Calculated properties

Ti-Pt-Cu-Al compound TiPtCuAl (space group F-43m), (110) surface, slab thickness = 10.8 Å
functional: r2SCAN
electron work function: 4.38 eV

Au3In3BiSb2 (gold indium bismuth antimonide) (space group P3m1), (11-20) surface, slab thickness = 9.3 Å
functional: HSE06
electron work function: 4.30 eV

HfNbPd (space group P4/nmm), (100) surface, 5.1 Å film
functional: BEEF-vdW
electron work function: 3.95 eV

MnP-type PdSi (space group Pnma), (110) surface, 5.8 Å film
functional: rev-vdW-DF2
electron work function: 4.82 eV

Zr2Ti3Si4 (space group P21/c), (010) surface, 13.5 Å film
functional: LDA
electron work function: 3.11 eV

IrRhGe4 (iridium rhodium germanide) (space group I4_1/amd), (110) surface, slab thickness = 8.3 Å
functional: HSE06
electron work function: 4.68 eV

AuSn (space group Pnma), (100) surface, 13.0 Å film
functional: HSE06
electron work function: 4.45 eV

PdPt2Sb2 (palladium platinum antimonide) (space group R-3m), (10-11) surface, slab thickness = 10.3 Å
functional: r2SCAN
electron work function: 4.82 eV

Hf3Ir2RhAl3 (space group P-62m), (10-10) surface, 6.2 Å film
functional: r2SCAN
electron work function: 3.79 eV

Ti2AlN (titanium aluminum nitride) (space group P6_3/mmc), (10-10) surface, slab thickness = 5.1 Å
functional: PBEsol
electron work function: 4.17 eV

BaGdO2 (barium gadolinium oxide) (space group R-3m), (11-20) surface, slab thickness = 3.5 Å
functional: HSE06
electron work function: 2.92 eV

Zr8CN2 (space group C2/m), (001) surface, 14.6 Å film
functional: PBEsol
electron work function: 3.95 eV

Mo5Ag (space group C2/m), (100) surface, 7.7 Å film
functional: r2SCAN+SOC
electron work function: 3.92 eV

MnCoNiSe3 (manganese cobalt nickel selenide) (space group P2_1/m), ultrathin sheet, 1 layer thick
functional: SOGGA
remark: doubtful
electron work function: 4.76 eV

Sr2PdNiAs4 (strontium palladium nickel arsenide) (space group Amm2), (110) surface, slab thickness = 7.8 Å
functional: vdW-DF3-opt2
electron work function: 3.89 eV

Ti2WSi2 (titanium tungsten silicide), slab cut parallel to the (101) plane, film thickness ~11 Å, plane indexed on the ordered lattice, Zr replacing the outermost Ti atoms
functional: HSE06
electron work function: 3.64 eV